Simulation summary

r2SCAN meta-GGA run on Na4Ga3Ge3O12Cl (space group P-43n) finished: largest longitudinal piezoelectric stress constant = 0.21 C/m², maximum longitudinal piezoelectric strain coefficient = 3.9 pC/N, max. piezo charge constant d (shear mode) = 6.7 pC/N, magnitude of dh = 0.0 pC/N, maximum longitudinal piezoelectric voltage coefficient = 77.5 mV m/N, largest electromechanical coupling k_t² = 0.9 %
r2SCAN meta-GGA run on PbGa2O4 (space group Ama2) finished: largest longitudinal piezoelectric stress constant = 0.41 C/m², maximum longitudinal piezoelectric strain coefficient = 6.5 pC/N, max. piezo charge constant d (shear mode) = 16.0 pC/N, magnitude of dh = 3.3 pC/N, maximum longitudinal piezoelectric voltage coefficient = 60.1 mV m/N, largest electromechanical coupling k_t² = 1.3 %